Computed values

hafnium indium aluminum nitride Hf4InAlN2 (P-6m2, no. 187); r²SCAN; reflectance at 450 nm 56 %; reflectance at 550 nm 47 %; reflectance at 633 nm 50 %; reflectance at 650 nm 50 %